DFT results

compound, system, method, remark, core-level Si 2p binding-energy shift (relative to the mean line inside the Si without the defect) [eV]
Si4O5N2 on Si(001), "Si atom (bonded to 1 F at 1.58 Å, 2 O at 1.64 to 1.65 Å and 1 N at 1.75 Å; bonded to the added F; 2.4 Å into the amorphous Si4O5N2 from the interface) at an O vacancy with added F (charge 0; spin moment 1 μB; 2.1 Å into the amorphous Si4O5N2 from the interface) in a stack", PBEsol ΔSCF on HSE06 geometries, atoms' shifts narrowly missed their lab check; one small model of the interface; the mean of any spin-split line; the frozen core made Si's shifts 12% too large in test molecules; includes this model's interface dipole, 3.95